Computed values

| compound | system | functional | remark | isotropic ¹³C hyperfine coupling a [MHz] | axial ¹³C hyperfine coupling b (A∥ = a + 2b) [MHz] |
|---|---|---|---|---|---|
| 4H-SiC | fluorine–silicon defect pair (F_C–Si_C), 4H polytype, charge 0, spin 1/2, on the quasi-cubic site of C and the quasi-cubic site of C, about C1 symmetry, nucleus: C with 4 Si at 1.86 to 1.91 Å, 1.86 Å from the atom with the most spin | r²SCAN on HSE06 geometries | in a test radical the isotropic part was over 25% off the all-electron value | 48.6 | 4.44 |